Computed values

RbAlSi (P-6m2) was studied in HSE06 hybrid DFT, where its lowest optical phonon at the zone centre (negative if imaginary) equals 79.22 cm⁻¹. Within GGA-PBEsol, Ca3Se2Te (No. 164) is found to have a lowest optical phonon at the zone centre (negative if imaginary) of 82.74 cm⁻¹, a mean electronic relative permittivity of 6.323, a long-wavelength refractive index (mean over directions) of 2.515 and a birefringence (extraordinary less ordinary index) of -0.023. Within r2SCAN meta-GGA, ordered Al0.5In0.5O (No. 107) (under uniaxial strain of +1% in the [110] direction) is found to have a lowest optical phonon at the zone centre (negative if imaginary) of 204.9 cm⁻¹, a mean electronic relative permittivity of 4.446 and a long-wavelength refractive index (mean over directions) of 2.109. Within DFT-LDA, ordered Rb0.5K0.5LiSe (No. 99) (+3% equibiaxial strain in (110)) is found to have a lowest optical phonon at the zone centre (negative if imaginary) of 71.73 cm⁻¹, a mean electronic relative permittivity of 4.227 and a long-wavelength refractive index (mean over directions) of 2.056. AuCuAl (No. 156) was studied in MACE-MPA-0 (machine-learned potential), where its lowest optical phonon at the zone centre (negative if imaginary) equals 80.06 cm⁻¹. RuNi2Ga3 (No. 123) was studied in GGA-PBEsol, where its lowest optical phonon at the zone centre (negative if imaginary) equals 87.29 cm⁻¹. famatinite Cu3SbS4 (I-42m) (+1.6% biaxial strain in the (100) plane) was studied in GGA-PBEsol, where its lowest optical phonon at the zone centre (negative if imaginary) equals 75.78 cm⁻¹. Within MACE-MPA-0 (machine-learned potential), Sr2InSbO6 (No. 12) is found to have a lowest optical phonon at the zone centre (negative if imaginary) of 73.12 cm⁻¹.